First-principles data

hexagonal CaPt4Sn2Y in #187, Ag atom occupying a Pt lattice site (Ag_{Pt}) (next to 3 Ca, 4 Pt, 3 Sn and 1 Y), 1 in 16
functional: PET-OMAD-S (machine-learned potential)
substitution energy: 0.9 eV